Simulation summary

1. La4NiIn3 (space group Pmm2): r2SCAN+rVV10 calculated E_gap 0.00 eV
2. LiMgSeI (space group R3m): r2SCAN-L electron effective mass 0.27 mₑ